the reaction RuCl2(CO)3* → RuCl2(CO)2* + CO* on Ru(0001) | RPBE//rev-vdW-DF2 (remark: it probably has a faster way to split; further bonds break past the saddle) | activation barrier from the adsorbed reactant: 0.19 eV | energy of the transition state relative to the gas-phase reactant: -2.50 eV
OSG (SiCOH) with a Si-CH<sub>2</sub>-Si to Si-O-Si ratio of 1:3 (Si<sub>32</sub>C<sub>16</sub>O<sub>48</sub>H<sub>32</sub> cell), one Ar atom, most stable location in one simulation box, center-to-nearest-atom distance in undisturbed glass: 2.85 Å, shortest contact: Ar···H 2.88 Å | rev-vdW-DF2 on r2SCAN+rVV10 geometries (remark: not checked against measurements; the glass is a bond-switching model) | solution energy (from the free gas, negative if bound): -0.20 eV
amorphous Si3N4 with 4.3 NH2 and 4.3 NH per nm², (cyclopentadienyl)trimethoxohafnium adsorbed on a full inhibitor layer of acetylacetone (enol) (bound by Hacac + NH2* → C5H7O2* + NH3; 3.4 per nm²), less one molecule per cell,, 1.16 nm² cell, gas at 10 Pa | transition-state theory on ωB97M-V//r2SCAN+rVV10 (remark: not checked against measurements; one patch of a glass that a learned potential made; the slab has a lower form; with estimated vibrations) | log10 of the equilibrium fractional coverage by the intact molecule, ignoring reactions (250 °C): -11.1
amorphous InZnO_x (In/Zn = 1/3), O atom (bonded to 1 In and 3 Zn; to 2 In and 3 Zn without the defect; 3.56 Å from the defect) at interstitial H (charge -1; as a hydroxyl; nearest metals In at 2.3 Å, Zn at 2.4 Å, Zn at 2.6 Å, In at 2.7 Å and Zn at 2.7 Å) | DFT (r2SCAN) (remark: not checked against measurements; a learned potential made the glass; it may ionize in a larger cell; metals trap two of the electrons, and in HSE06 such forms are almost never as stable as charge +1; without the cell's charged background, about 0.2 eV higher per unit of positive charge; with the core hole its sign may differ) | initial-state O 1s binding-energy shift (relative to its element's mean in the defect-free film): -0.01 eV | initial-state O 1s binding-energy shift (relative to the same atom without the defect): -0.26 eV
SiF<sub>2</sub>N(CH<sub>3</sub>)<sub>2</sub>* dissociation to N(CH<sub>3</sub>)<sub>2</sub>* + SiF<sub>2</sub>* on NbSi<sub>2</sub>(10-12)-Si | harmonic transition-state theory on RPBE//rev-vdW-DF2 | log10 of the forward rate constant in s⁻¹ (200 °C): 3.9 | log10 of the forward rate constant in s⁻¹ (300 °C): 5.7 | log10 of the forward rate constant in s⁻¹ (400 °C): 6.9 | log10 of the backward rate constant in s⁻¹ (300 °C, per site at unit coverages): 8.2
gas-phase reaction MoI3 → MoI2 + I | a collision-limit estimate on r2SCAN-D4//PBE0-D3(BJ) with Lindemann falloff (remark: not checked against measurements) | log10 of an upper bound on the rate constant in s⁻¹ (300 °C, in 100 Pa of N2): -10.2
Mo(CH<sub>3</sub>)Cl<sub>3</sub>* + H* -> MoCl<sub>3</sub>* + CH<sub>4</sub>* on Mo (110) | RPBE//rev-vdW-DF2 (remark: a bond is so stretched that an adsorbate may be little more than its pieces; probably too high; only an estimate, as no saddle converged; further bonds break past the saddle) | activation barrier from the separately adsorbed reactants: 1.40 eV
*SiIOH → *OH + *SiI on the Si-terminated (112) facet of tetragonal-phase WSi<sub>2</sub> | optB88-vdW//rev-vdW-DF2 (remark: not checked against measurements) | reaction energy (each species adsorbed separately): -0.25 eV
one F atom on free-standing monolayer h-BN with a four-atom hole (one N and its three neighbours) whose 6 rim atoms are replaced by O | transition-state theory on RPBE-D3(0) on r2SCAN+rVV10 geometries (remark: not checked against measurements; rough, by a factor of ten or more; no tunnelling) | log10 of the rate of crossing the barrier through the sheet in s⁻¹ (from where it lands, 25 °C): -18.3 | log10 of the rate of crossing the barrier through the sheet in s⁻¹ (from where it lands, 400 °C): -0.6
vitreous HfO<sub>2</sub>, one Ne atom, in the limiting constriction of one cell, whose centre lies 1.31 Å from the nearest atom of the undistorted network, shortest contact 2.22 Å for Ne···O | r2SCAN+rVV10 (remark: a learned potential made the glass; bonds of the glass change; the gas only turns or shifts at the saddle; a lower path may be missing) | length of the hop over the barrier: 0.6 Å | largest net move of an atom of the glass in the hop over the barrier: 2.3 Å | barrier of that single hop from its shallower side (at coarser settings): 0.64 eV | barrier of that single hop from its deeper side (at coarser settings): 0.80 eV
gaseous Pd(OAc)2 | PBE0-D3(BJ) | Pd-O distance (centre to ligand): 2.030 Å | intrinsic atomic orbital charge on the central Pd: 0.84 e | Bader charge on the central Pd: 0.93 e
the reaction PtF6(g) + 5/6 Si3H8(g) → PtSi(s) + 3/2 SiF4(g) + 10/3 H2(g) | RPBE//rev-vdW-DF2 (remark: this method missed its lab check, putting depositions too far uphill) | electronic reaction energy: -16.98 eV | reaction free energy with each gas at 1 bar (200 °C): -18.42 eV | reaction free energy with each gas at 1 bar (300 °C): -18.69 eV | reaction free energy with each gas at 1 bar (400 °C): -18.97 eV
stack of SiO2 on Si(110) (model 2), interface no. 2 | DFT (r2SCAN) (remark: one small model of the interface; the same calculation in HSE06 missed its lab check) | valence band offset (VBM of Si less that of amorphous SiO2): 3.13 eV | conduction band offset (CBM of amorphous SiO2 less that of Si): 2.47 eV
silanol-terminated SiO<sub>2</sub>(101) in the α-cristobalite structure, α<sub>OH</sub> = 4.9 OH/nm² (single silanols only), reaction O-Hf(C5H5)(NMe2)2* + H2O + H2O → O-Hf(C5H5)(NMe2)(OH)* + HNMe2 + H2O (co-reactant's ligand exchange; following O-H* + HfCp(NMe2)3 → O-Hf(C5H5)(NMe2)2* + HNMe2; the grafted Hf is bonded to one O of the surface), 1.63 nm² surface cell | r2SCAN+rVV10 | length of the new Hf-O bond in the product: 1.91 Å
vapor-phase ligand metathesis of AlF<sub>3</sub> with AlI<sub>3</sub> giving AlF<sub>2</sub>I and AlFI<sub>2</sub> | ωB97X-D3(BJ) | Al-F distance (reacting bond in the first reactant): 1.64 Å | Al-F Mayer bond order (reacting bond in the first reactant): 1.15 | Hirshfeld charge on the Al in the first reactant: 0.86 e | Al-I distance (reacting bond in the second reactant): 2.43 Å | Al-I Mayer bond order (reacting bond in the second reactant): 1.29 | Hirshfeld charge on the Al in the second reactant: 0.35 e
Hf–N bond scission by HCl(aq) in the Hf(OH)<sub>3</sub>-NH<sub>2</sub> cluster model of an oxidized Hf nitride surface, microsolvated by 3 additional H2O, c(preassociated etchant) = 1 mol/L, entering ligand first adds to the metal center | B3LYP-D4/C-PCM (remark: this method missed its lab check; the metal has fewer neighbors than in many solids, so may react far more easily than its film; the metal may hold too few waters; ωB97M-V's barriers on metals are below measured ones) | Gibbs energy rise at 25 °C (between the two points that set ωB97M-V's barrier): 55.2 kJ/mol